Calculated properties

compound  symmetry  functional  result
RbLi2Sb  Pmmn, No. 59  r2SCAN+rVV10  first-neighbor distance r(Li–Sb) 2.80 Å; first-neighbor distance r(Rb–Li) 3.52 Å
C17H17NO  P2_1, No. 4  r2SCAN+rVV10  first-neighbor distance r(H–N) 1.02 Å; first-neighbor distance r(C–H) 1.08 Å; first-neighbor distance r(C–O) 1.24 Å; shortest C–C distance 1.34 Å
CsRbMgF4  I4mm, No. 107  r2SCAN meta-GGA  first-neighbor distance r(Mg–F) 1.98 Å; first-neighbor distance r(Rb–F) 2.87 Å; first-neighbor distance r(Cs–F) 2.92 Å
La3CuGe2  Pnma, No. 62  r2SCAN meta-GGA  first-neighbor distance r(Cu–Ge) 2.57 Å; first-neighbor distance r(La–Cu) 3.06 Å; first-neighbor distance r(La–Ge) 3.16 Å